## hafnium nitride iodide in P4/nmm
HSE06+D3(BJ) results
formation energy: -1.67 eV per atom

## InAsSSe3 in P1
AM05 results
formation energy: -0.17 eV per atom